{"formula": "Mo(110) with adsorbed Al(CH3)F2", "xc": "detailed balance with unit sticking on r2SCAN+rVV10//rev-vdW-DF2", "remark": "the same calculation in rev-vdW-DF2 missed its lab check on binding energies; some starts fell apart, so it may be short-lived", "desorption rate constant at 200 °C, log10(k/s⁻¹)": -5.2, "desorption rate constant at 300 °C, log10(k/s⁻¹)": -1.4, "desorption rate constant at 400 °C, log10(k/s⁻¹)": 1.3}
{"formula": "MoBr3 on the Mo/Si-terminated (110) surface of tetragonal MoSi2", "xc": "detailed balance with unit sticking on optB88-vdW//rev-vdW-DF2", "remark": "the same calculation in rev-vdW-DF2 missed its lab check on binding energies", "desorption rate constant at 200 °C, log10(k/s⁻¹)": -34.7, "desorption rate constant at 300 °C, log10(k/s⁻¹)": -25.5, "desorption rate constant at 400 °C, log10(k/s⁻¹)": -19.0}
{"formula": "Ru(10-11) with adsorbed HCOOH", "xc": "detailed balance with unit sticking on r2SCAN+rVV10//rev-vdW-DF2", "remark": "the same calculation in rev-vdW-DF2 missed its lab check on binding energies", "desorption rate constant at 200 °C, log10(k/s⁻¹)": 3.8, "desorption rate constant at 300 °C, log10(k/s⁻¹)": 6.3, "desorption rate constant at 400 °C, log10(k/s⁻¹)": 8.0}